According to r²SCAN+D3(BJ), C4H4TlI3N2 [P-1] (at 2 GPa) has a longest N–neighbour distance in the first coordination sphere of 1.330 Å and a relative volume change of -14.21 %.
At the HSE12 level, As2SO2 [C2] (+3% biaxial strain in the (001) plane) shows a computed bandgap energy of 3.93 eV.
At the PET-MAD-S 1.6 (machine-learned potential) level, Ga5AlP2Sb4 [C2] (-2.4% biaxial strain in the (001) plane) shows a cell volume per atom of 25.0 Å³ per atom.
At the r²SCAN+D3(BJ)-ATM+SOC level, the tantalum platinum silicide TaPtSi [Pnma, orthorhombic] shows a cell volume per atom of 14.9 Å³ per atom.
According to r2SCAN, the barium platinum palladium arsenide Ba2Pt2Pd2As3 [I-4m2, tetragonal] has a volumetric mass density of 9.196 g/cm3, a mean NN distance of 2.705 Å, an a-axis lattice constant of 4.427 Å, a length of lattice vector c of 20.31 Å and an average As-site bond length (first coordination sphere) of 2.607 Å.
At the MS-B86bl level, the lutetium cobalt germanide LuCoGe3 [I4mm, tetragonal] shows a cell volume per atom of 16.9 Å³ per atom.
According to PET-MAD-S 1.6+D3(BJ) (machine-learned potential), PAt3 [R-3] (+0.75% biaxial strain in the (0001) plane) (remark: doubtful: it relaxed to a cell whose proportions differ from the given one's by over 8%) has an E(ε) − E(0) of 0.357 meV/atom and a ⟨σ_∥⟩ (tension positive) of 0.167 GPa.
According to WC, the lead nickel fluoride PbNi2F6 [P-31m, trigonal] has a hole conductivity effective mass (directional harmonic mean) of 2.486 m0 and a highest spin moment of any atom of 1.671 μB.
According to mBEEF, Ta2V2CrRh intermetallic [P2/m, monoclinic] has a mean density of states in a window of roughly ±0.4 eV centred on E_F of 0.750 states/eV per atom.
At the PBEsol level, AgPbSeF [P4/nmm, tetragonal] shows a hole conductivity effective mass (directional harmonic mean) of 0.510 m0, a polycrystalline shear modulus in the Voigt-Reuss-Hill approximation of 24.61 GPa, an aggregate Young's modulus Y (VRH) of 65.75 GPa, a single-crystal elastic constant C11 of 105.8 GPa and a single-crystal elastic constant C12 of 56.18 GPa.
According to SevenNet-0 (machine-learned potential), Ti2ZnN [P63/mmc] (+2.25% shear strain between [0001] and [11-20]) has an E(ε) − E(0) of 1.101 meV/atom and a shear stress σ_s of 1.202 GPa.
According to HSE06, the cadmium tin oxide Cd4SnO5 [I4, tetragonal] has a computed bandgap energy of 1.79 eV.